DFT results

[DFT-r2SCAN] MgFe2O3 [C2/m, No. 12], at 4.5 GPa (remark: not the ground state): highest zone-centre vibration of the computed cell = 551.2 cm⁻¹, largest spin moment on one atom = 3.480 μB
[DFT-r2SCAN] SnGe3 [R-3m]: formation energy = 0.0 eV/atom